* Fe, (0001) film, about 8 Å thick, with Ni for the outermost Fe: DFT (PBEsol) geometric thickness (center to center of the outermost atoms) 6.148 Å, first-neighbor distance from a substitutional site to the film's host atoms 2.430 Å